Simulation summary

Crystal & Space group & Case & Method & Remark & Result \\
\hline
α-cristobalite SiO2(101) with 4.9 single silanols per nm² & - & band of the O-H stretch of hydrogen-bonded OH bonded to Si (the higher in wavenumber of 2 such; one mode per cell) at the reacting site after the step O-H* + Mo(NtBu)2(NMe2)2 → O-Mo(NtBu)2(NMe2)* + HNMe2, 1.6 nm² cell & GGA-PBEsol & such values missed their lab check in r2SCAN+rVV10; the product may have lower forms & harmonic vibrational wavenumber ν̃ 3353 cm^-1 \\
Si(001)-(2×1) slab with the remaining surface sites passivated by hydrogen & - & band of the twist of SiH2 bonded to Cl and Ge (one mode per cell) at the reacting site after the step SiH2Cl2(g) → SiH2Cl* + Cl* (at neighbouring atoms of two dimers in one row (bare Ge and bare Ge)), A_cell = 2.4 nm² & r²SCAN+rVV10 & the product may have lower forms & harmonic vibrational wavenumber ν̃ 705 cm^-1; harmonic wavenumber ν̃ of the deuterated analogue (D instead of H) 505 cm^-1 \\
bare m-HfO2(-111) & - & band of the C-H stretch of CH3 bonded to N (mixed with the symmetric C-H stretch of CH3 bonded to Si; the 2nd highest in wavenumber of 3 such; one mode per cell) at the reacting site after the step SiMe3(NMe2) → SiMe3* + NMe2*, A_cell = 1.3 nm² & rev-vdW-DF2 & such values missed their lab check in r2SCAN+rVV10; the product may have lower forms & harmonic vibrational wavenumber ν̃ 2925 cm^-1 \\
β-Si3N4 & No. 176 & Ge substitutional on Si neighboring Si on the N site (Ge_Si–Si_N), charge +3, Cs symmetry, local vibrational mode: the 2nd highest of 4, mostly of atoms other than the defect's Si, in a phonon gap & HSE06 at r²SCAN's lattice & its lab check passed, but had no case like this & ω_harm 797 cm^-1 \\